First-principles data

Within RPBE//rev-vdW-DF2, the decomposition of adsorbed Ru(C6H6)(chd) to adsorbed Ru(C6H6) and adsorbed 1,3-cyclohexadiene on Ru(10-11) (chd: 1,3-cyclohexadiene) (remark: this method puts whole depositions too far uphill; an adsorbate's ring lies on the surface, and has nearly left its metal) is found to have a reaction energy (each species adsorbed separately) of -1.51 eV.
The reaction O-Hf(NEt2)3* + H → O-Hf(NEt2)2* + HNEt2 (ligand's removal by a hydrogen atom; following O-H* + Hf(NEt2)4 → O-Hf(NEt2)3* + HNEt2; the grafted Hf is bonded to one O and one OH of the surface) on low-cristobalite SiO2(101) with 4.9 single silanol groups per square nanometre (in-plane supercell area 1.63 nm²) was studied in HSE06-D3(BJ)//r²SCAN+rVV10 (remark: not checked against measurements), where its reaction energy (from the separated reactants to the separated products) equals 0.02 eV, its reaction energy (from the separated reactants to the adsorbed products, before desorption) equals -0.58 eV and its desorption energy of the gaseous product equals 0.59 eV.
the reaction HCOOH* → CHOH* + O* on Mo(110) precovered with 7.1 CO per nm² (1.12 nm² cell) was studied in RPBE//rev-vdW-DF2 (remark: not checked against measurements), where its reaction energy (each species adsorbed separately) equals -0.85 eV.
The reaction GeCl3* + H* → GeCl2* + HCl(g) (elimination from an adsorbed fragment; the group's Cl leaves with the other site's H) at two bonded surface atoms (Si-GeCl3 and Si-H) on otherwise H-terminated Si(110) (A_cell = 1.25 nm²) was studied in HSE06-D3(BJ)//r²SCAN+rVV10 with a CCSD(T) cluster correction (remark: not checked against measurements), where its reaction energy (to the separated products) equals 2.26 eV, its reaction energy (to the adsorbed products, before desorption) equals 2.12 eV and its desorption energy of the gaseous product equals 0.14 eV.